crystal, case, theory, remark, result
polar orthorhombic (Pca21) HfO2, "(001) film at 0% biaxial strain, lowest unconstrained path found for polarization reversal in 32 formula units", HSE06 on r2SCAN+rVV10 geometries, not checked against measurements, switching barrier 40.7 meV per formula unit
[NbOF(OH)4]2− in water, "octahedral coordination, spin singlet", ωB97M-V/SMD//B3LYP-D4 with no outer waters, -, Wiberg bond order from Nb to F 0.34; Wiberg bond order from Nb to oxo 1.65; lowest Wiberg bond order from Nb to hydroxide 0.58; highest Wiberg bond order from Nb to hydroxide 0.69
gas-phase reaction Hf(CH3O)(MeCp)2(CH3) + C6H5OH → Hf(OC6H5)(MeCp)2(CH3) + CH3OH, "second reactant: a molecular model of a phenolic hydroxyl; surface modeled: an oxidised carbon mask, or a resist", ωB97M-V//ωB97X-D3(BJ), not checked against measurements, reaction enthalpy at 298 K -17.9 kJ/mol; Gibbs energy of reaction at 100 °C and 1 bar -8.5 kJ/mol; Gibbs energy of reaction at 200 °C and 1 bar -5.4 kJ/mol; Gibbs energy of reaction at 300 °C and 1 bar -2.2 kJ/mol; Gibbs energy of reaction at 400 °C and 1 bar 1.1 kJ/mol
2×1-reconstructed clean Si(001) surface at +3.0% biaxial in-plane strain, "reaction Al (adatom) + Si (top layer) → Al (top layer) + Si (adatom) (an adatom's exchange into the top layer), surface cell area 2.51 nm²", rev-vdW-DF2//r2SCAN+rVV10, not checked against measurements; a bare dimer is flat rather than buckled in some state; its electronic state is in doubt; on this stretched face a flat dimer may be lower, reaction energy 0.49 eV
a-InZnO (In:Zn = 1:1), nearest metal to an H on metal at an O vacancy holding one H (charge +1), LAK on r2SCAN geometries, such values missed their lab check; a learned potential made the glass; some sites include a lasting rearrangement of the glass, size of the quadrupole coupling C_Q of ⁶⁷Zn (mean over 6 sites where that is Zn) 21.6 MHz; size of the quadrupole coupling C_Q of ⁶⁷Zn (lowest of 6 sites where that is Zn) 10.6 MHz; size of the quadrupole coupling C_Q of ⁶⁷Zn (highest of 6 sites where that is Zn) 31.9 MHz; scatter (1σ) of the size of the quadrupole coupling C_Q of ⁶⁷Zn (over 6 sites where that is Zn) 7.6 MHz
amorphous Al2O3 with 7.2×10¹⁴ OH/cm², "tricarbonyl(trimethylenemethane)ruthenium adsorbed on a full inhibitor layer of acetylacetone (enol) (bound by Hacac + OH* → C5H7O2* + H2O; 3.6 per nm²), less one molecule per cell,, 1.11 nm² surface unit cell", rev-vdW-DF2//r2SCAN+rVV10, not checked against measurements; one patch of a glass that a learned potential made; the slab has a lower form, molecular adsorption energy (negative if bound) -0.36 eV
the reaction CH2C* → CHC* + H* on Ni-terminated δ-Ni2Si(100) (axes b < a < c), -, optB88-vdW//rev-vdW-DF2, the same calculation in rev-vdW-DF2 missed its lab check, activation barrier from the adsorbed reactant 1.17 eV
PhSH adsorbed on bare Cu2O(111), "coverage 0.81 × 10¹⁴ cm⁻², molecular state", RPBE-D3//r2SCAN+rVV10, not checked against measurements, adsorption energy (negative if bound) -1.87 eV